IO6PbSc (space group P312) was studied in hybrid DFT (HSE06), where its calculated widest DOS gap near the Fermi level EF equals 3.337 eV and its calculated HOMO-LUMO energy gap ΔEHL equals 3.337 eV.
Within DFT (r2SCAN), a Pb-for-vanadium substitution (Pb_V) (14-fold site) in NbSi6Ta3V6 (space group Amm2) (doped with 16.7% lead) is found to have a mean density of states in a window of roughly ±0.4 eV centred on EF of 0.659 states/eV per atom.
Within DFT (LDA), a neutral Mo-on-Co antisite in TaMoRh3Co3 (space group P-6m2) (24-atom cell) is found to have a mean density of states in a window of roughly ±0.4 eV centred on EF of 1.007 states/eV per atom, a net magnetic moment of the simulation cell (spin only) of 0.065 μ_B and a largest local magnetic moment (spin contribution) of 0.013 μ_B.
Within hybrid DFT (HSE06), FeOsRu2Ta12 (space group Cm) is found to have a calculated E_gap of 0.00 eV.
GaPt2SbTi2 (space group I-42d) was studied in TASK (remark: doubtful), where its electron effective mass equals 0.65 m₀.
Within hybrid DFT (HSE06), a Mg4Zr5(100) slab (space group I4/mmm) (thickness t = 4.7 Å) (remark: doubtful: it includes the strain energy of another functional's geometry) is found to have a surface formation energy of 1.51 J m-2.
An Al-for-In substitution (AlIn) in InNi4Pd (space group F-43m) (1 of 4 replaced) was studied in MS-B86bl, where its mean density of states in a window of roughly ±0.4 eV centred on EF equals 1.040 states/eV per atom.
FeLiO6Ti2 (space group R3) was studied in TASK (remark: not the ground state), where its largest local magnetic moment (spin contribution) equals 4.240 μ_B.
Within optB88-vdW, a Cu-for-Mg substitution (CuMg) in Hg3MgS4 (space group P-43m) (1 of 4 replaced) (remark: doubtful: it includes the strain energy of another functional's geometry) is found to have an energy of substitution of 3.17 eV.
Cd2Rb2SSe2 (space group C2/m) was studied in DFT (r2SCAN), where its lattice parameter a equals 14.38 Å, its lattice parameter b equals 4.375 Å and its length of lattice vector c equals 8.368 Å.
Within MACE-MPA-0 (machine-learned potential), a Co8Sn(100) slab (space group I4/mmm) (thickness t = 11.3 Å) is found to have a surface formation energy of 2.32 J m-2.
Within DFT-PBEsol, Al12Co (space group Im-3) is found to have a calculated E_gap of 0.00 eV.
Within DFT-PBEsol, Cd substituting for V in D022 VAl3 (space group I4/mmm) (1 in 9) is found to have a mean density of states in a window of roughly ±0.4 eV centred on EF of 0.394 states/eV per atom.
Within MS0, Cr substituting for Al in CuAlTe2 (space group I-42d) (1 in 8) (remark: doubtful: it includes the strain energy of another functional's geometry) is found to have an energy of substitution of 1.49 eV.
AsCuLiNa (space group Ama2) was studied in PET-MAD-S 1.6 (machine-learned potential), where its incompressibility equals 36 GPa.
A sheet of LuScS2Br2 (space group Pmm2) (2 layers) was studied in HSE06+D3(BJ), where its electron effective mass equals 1.27 m₀.
Within PBEsol+D3(BJ), an Al2As3Ga(100) slab (space group Pmn2_1) (thickness t = 12.1 Å) is found to have a calculated lowest direct band-gap energy E_dir of 1.276 eV.
Within hybrid DFT (HSE06), a CrInO3(10-11) slab (space group R-3) (thickness t = 8.6 Å) is found to have an IP of 5.84 eV.
Li substituting for Si in A15 Mo3Si (space group Pm-3n) (1 in 8) was studied in HSE12, where its mean density of states in a window of roughly ±0.4 eV centred on EF equals 0.346 states/eV per atom.
A S-for-Te substitution (STe) (3-fold site) in Fe3Te4 (space group R-3) (1 of 16 replaced) was studied in DFT (r2SCAN), where its energy of substitution equals -0.52 eV.
a Ba4Mg5Y(110) slab (space group P4/mmm) (thickness t = 11.6 Å) was studied in optPBE-vdW, where its mean density of states in a window of roughly ±0.2 eV centred on EF equals 1.183 states/eV per atom.
Within DFT (r2SCAN), Al8Ir3Rh3 (space group Pm) is found to have a density of 8.883 g/cc, a mean nearest-neighbour distance of 2.510 Å, a lattice parameter a of 7.157 Å, a lattice parameter b of 4.201 Å, a length of lattice vector c of 7.281 Å and a β angle of the conventional unit cell of 109.8 degrees.
Within DFT (r2SCAN), a neutral O vacancy (3-fold site) in SiBi3O7 (space group P63) (44-atom cell) is found to have an average nearest-neighbor outward relaxation at the defect site of 0.183 Å and a maximum change in position of a host atom of 0.271 Å.
Within DFT-PBEsol, a neutral vacancy on the Al sublattice (VAl) (site 5 of 5) in Al5As2Ga2P5 (space group Cm) (28-atom host supercell, chemical potentials taken from the elemental phases) is found to have an E_f of 4.59 eV.